First-principles data

compound & case & method & remark & result \\
\hline
gaseous ReO2H & name: hydridodioxorhenium & ωB97M-V//ωB97X-D3(BJ) & not checked against measurements; the double hybrid and the other functionals disagree; a ground state's spin is unsure & IE_v 10.45 eV \\
SiH$_{2}$F$_{2}$_ads on molybdenum (111) & - & rev-vdW-DF2 & this method missed its lab check on binding energies; some starts fell apart, so it may be short-lived & harmonic-oscillator adsorption free energy at 10 Pa, 200 °C -0.28 eV; harmonic-oscillator adsorption free energy at 10 Pa, 300 °C -0.04 eV; harmonic-oscillator adsorption free energy at 10 Pa, 400 °C 0.21 eV \\